DFT results

Calculations on ordered CaGa<sub>0.5</sub>Al<sub>0.5</sub> (R3m, no. 160) with rVV10 yield a mass density of 2.472 g/cm^3, a mean NN distance of 2.839 angstrom, a lattice constant a of 4.356 angstrom, a unit cell dimension c of 21.69 angstrom and an average distance from the Ca site to its 6 nearest neighbors of 3.251 angstrom.
With EAM (force field), we obtain for AgTi<sub>4</sub> (I4/mmm, no. 139) (+4.5% shear strain between [100] and [001]) a strain energy of 5.810 meV per atom and a τ<sub>shear</sub> of 2.316 GPa.
Calculations on ZnY<sub>2</sub>O<sub>4</sub> (Fd-3m, no. 227) with HSE06 hybrid DFT yield a computed lowest direct bandgap of 4.252 eV.
Calculations on MgFeNi2C (P4/mmm) with MACE-MPA-0 (machine-learned potential) yield a lowest zone-center optical phonon frequency (negative if imaginary) of 106.6 cm⁻¹.
Calculations on Al<sub>2</sub>Co (P4/mmm, no. 123) with HSE06 hybrid DFT yield an atomic volume of 14.4 A^3/atom.
Calculations on Ca<sub>4</sub>Sn<sub>6</sub>AlZn (P1, no. 1) with HISS yield a N(E) within ~0.4 eV of E<sub>F</sub> of 0.362 states/eV per atom and an alloy formation enthalpy from the Cm parent compounds Ca<sub>2</sub>Sn<sub>3</sub>Al and Ca<sub>2</sub>Sn<sub>3</sub>Zn of 0.786 meV per atom.
Calculations on Sn<sub>3</sub>PbO<sub>6</sub> (R3, no. 146) with r2SCAN meta-GGA yield a direction-averaged hole mass m<sub>h</sub> (harmonic mean) of 0.757 m_0, an arithmetic mean of the Voigt and Reuss shear moduli of 15.89 GPa, a VRH Young's modulus of 39.78 GPa, a highest zone-center phonon frequency of the computed cell of 614.2 cm⁻¹ and a Poisson's ratio (Voigt–Reuss–Hill average) of 0.252.
With HSE06 hybrid DFT, we obtain for ordered Ta<sub>1.5</sub>Nb<sub>0.5</sub>W (P4/mmm, no. 123) a ΔH<sub>f</sub> of -0.06 eV/atom.
With GFN1-xTB (tight binding), we obtain for ordered Ga<sub>0.5</sub>Al<sub>0.5</sub>P (I-42d, no. 122) an atomic volume of 21.9 A^3/atom.
With DFT (PBEsol), we obtain for strontium tin oxide (SrSnO<sub>3</sub>) (R-3c, no. 167) a lowest zone-center optical phonon frequency (negative if imaginary) of -28.96 cm⁻¹, a mean electronic dielectric constant ε<sub>∞</sub> of 4.463, an isotropically averaged refractive index n(λ → ∞) of 2.113 and a birefringence Δn (n<sub>e</sub> − n<sub>o</sub>) of -0.027.
Calculations on Zr2Ti4CuAgN2 (I4/mmm) with DFT (PBEsol) yield a bulk modulus B<sub>0</sub> of 173 GPa.
Calculations on Li<sub>6</sub>Br<sub>2</sub>I<sub>3</sub>Cl (P1, no. 1) with PET-OMat-S+D3(BJ) (machine-learned potential) yield an arithmetic mean of the Voigt and Reuss shear moduli of 6.10 GPa, a VRH Young's modulus of 16.67 GPa, a highest zone-center phonon frequency of the computed cell of 381.1 cm⁻¹, an alloy formation enthalpy from the Imm2 parent compounds Li<sub>3</sub>BrI<sub>2</sub> and Li<sub>3</sub>BrCl<sub>2</sub> of 6.302 meV per atom, a Poisson's ratio (Voigt–Reuss–Hill average) of 0.366 and a polycrystalline longitudinal sound velocity of 2.985 km/s.
With DFT-LDA, we obtain for BeZnSeTe (P3m1, no. 156) a m<sub>e</sub>* of 0.15 m_0.
Calculations on Ba<sub>2</sub>ZnAsSb (P2<sub>1</sub>/m, no. 11) with rev-vdW-DF2 (remark: doubtful: the gap is so narrow that the bands may be inverted) yield a direction-averaged hole mass m<sub>h</sub> (harmonic mean) of 0.134 m_0.
With DFT (PBEsol), we obtain for TaW2Mo (Imm2) an isotropic aggregate V<sub>S</sub> of 2.769 km/s and a Θ<sub>D</sub> (elastic) of 365.5 K.
With r2SCAN+rVV10, we obtain for SnCdTe<sub>2</sub> (P3m1, no. 156) (+1.5% biaxial strain in the (0001) plane) (remark: without LO-TO splitting) a highest-frequency Γ mode without LO–TO splitting of 173 cm⁻¹.